Computed values

Q: What does PET-OMat-S (machine-learned potential) give for LiHgAs (F-43m)?
A: The polycrystalline longitudinal elastic wave velocity v<sub>l</sub> is 3.205 km s⁻¹, the polycrystalline transverse sound velocity is 1.710 km s⁻¹ and the θ<sub>D</sub>^el is 203.6 K.

Q: What does DFT-PBEsol give for Si<sub>3</sub>GeO<sub>8</sub> (Immm)?
A: The polycrystalline longitudinal elastic wave velocity v<sub>l</sub> is 10.44 km s⁻¹, the polycrystalline transverse sound velocity is 6.212 km s⁻¹ and the θ<sub>D</sub>^el is 1013 K.

Task: estimate the PET-OMAD-S (machine-learned potential) result for α-caesium chloride (Pm-3m) (at 3 GPa).
Answer: polycrystalline longitudinal elastic wave velocity v<sub>l</sub> 3.457 km s⁻¹, polycrystalline transverse sound velocity 1.930 km s⁻¹ and θ<sub>D</sub>^el 206.5 K
In experiments on CsCl (CsCl structure, Pm-3m) at ambient pressure, the transverse speed of sound is 1.585 km/s (polycrystal, derived from elastic constants and density, VRH average). In experiments on CsCl (CsCl type, Pm-3m) at ambient pressure, the longitudinal speed of sound is 2.82 km/s (286 K, Hill average from single-crystal constants, ultrasonic pulse). In experiments on CsCl (Pm-3m) at ambient pressure, the Debye temperature is 175 K (from measurements near half the Debye temperature).

Q: What does PET-OMAD-S (machine-learned potential) give for Ta3Sb (Pm-3n)?
A: The polycrystalline longitudinal elastic wave velocity v<sub>l</sub> is 4.484 km s⁻¹, the polycrystalline transverse sound velocity is 2.429 km s⁻¹ and the θ<sub>D</sub>^el is 308.0 K.

Q: What does DFT-PBEsol give for hafnium metal (Hf) (Fm-3m)?
A: The polycrystalline longitudinal elastic wave velocity v<sub>l</sub> is 3.555 km s⁻¹, the polycrystalline transverse sound velocity is 1.888 km s⁻¹ and the θ<sub>D</sub>^el is 225.8 K.
In experiments on Hf (P63/mmc), the longitudinal speed of sound is 3840 m/s (polycrystal). In experiments on Hf (hcp, P63/mmc), the transverse speed of sound is 2000 m/s, or 2 km/s. In experiments on Hf (hex, P63/mmc), the Debye temperature is 252 K.

Task: estimate the DFT-PBEsol result for rock salt yttrium mononitride (Fm-3m).
Answer: polycrystalline longitudinal elastic wave velocity v<sub>l</sub> 7.569 km s⁻¹, polycrystalline transverse sound velocity 4.636 km s⁻¹ and θ<sub>D</sub>^el 627.8 K

Task: estimate the DFT-PBEsol result for GaB<sub>3</sub>P<sub>4</sub> (P-43m).
Answer: polycrystalline longitudinal elastic wave velocity v<sub>l</sub> 9.120 km s⁻¹, polycrystalline transverse sound velocity 5.687 km s⁻¹ and θ<sub>D</sub>^el 783.5 K

Q: What does DFT-PBEsol give for Na2Te (Fm-3m) (-3% uniaxial strain along [001])?
A: The polycrystalline longitudinal elastic wave velocity v<sub>l</sub> is 3.453 km s⁻¹, the polycrystalline transverse sound velocity is 1.931 km s⁻¹ and the θ<sub>D</sub>^el is 202.9 K.

Q: What does DFT-PBEsol give for Cu3Au-type Pd<sub>3</sub>Sn?
A: The polycrystalline longitudinal elastic wave velocity v<sub>l</sub> is 4.822 km s⁻¹, the polycrystalline transverse sound velocity is 2.415 km s⁻¹ and the θ<sub>D</sub>^el is 322.1 K.

Task: estimate the DFT-PBEsol result for Sc<sub>2</sub>NiPd (Fm-3m).
Answer: polycrystalline longitudinal elastic wave velocity v<sub>l</sub> 5.305 km s⁻¹, polycrystalline transverse sound velocity 2.634 km s⁻¹ and θ<sub>D</sub>^el 346.1 K

Q: What does DFT-PBEsol give for AlBP<sub>2</sub> (P3m1) (+1.5% uniaxial strain along [1-100])?
A: The polycrystalline longitudinal elastic wave velocity v<sub>l</sub> is 8.742 km s⁻¹, the polycrystalline transverse sound velocity is 5.213 km s⁻¹ and the θ<sub>D</sub>^el is 683.0 K.

Task: estimate the PET-OMAD-S (machine-learned potential) result for KTaO3 (Pm-3m) (at 2 GPa).
Answer: polycrystalline longitudinal elastic wave velocity v<sub>l</sub> 7.168 km s⁻¹, polycrystalline transverse sound velocity 4.156 km s⁻¹ and θ<sub>D</sub>^el 591.2 K
Experimentally, KTaO3 (cubic perovskite, Pm-3m) at ambient pressure has a Debye temperature of 594 K (from elastic constants, low-temperature limit).

Task: estimate the DFT-PBEsol result for SiGe3O8 (Immm).
Answer: polycrystalline longitudinal elastic wave velocity v<sub>l</sub> 8.732 km s⁻¹, polycrystalline transverse sound velocity 5.034 km s⁻¹ and θ<sub>D</sub>^el 799.0 K

Task: estimate the DFT-PBEsol result for Y<sub>4</sub>CdHg<sub>3</sub> (Im-3m).
Answer: polycrystalline longitudinal elastic wave velocity v<sub>l</sub> 3.469 km s⁻¹, polycrystalline transverse sound velocity 1.748 km s⁻¹ and θ<sub>D</sub>^el 200.3 K

Task: estimate the PET-MAD-S 1.6 (machine-learned potential) result for cubic calcium fluorosilicate (Fm-3m).
Answer: polycrystalline longitudinal elastic wave velocity v<sub>l</sub> 6.579 km s⁻¹, polycrystalline transverse sound velocity 3.375 km s⁻¹ and θ<sub>D</sub>^el 453.7 K

Task: estimate the DFT-PBEsol result for AlBAs<sub>2</sub> (P-4m2) (-1% biaxial strain in the (001) plane).
Answer: polycrystalline longitudinal elastic wave velocity v<sub>l</sub> 6.472 km s⁻¹, polycrystalline transverse sound velocity 3.770 km s⁻¹ and θ<sub>D</sub>^el 477.7 K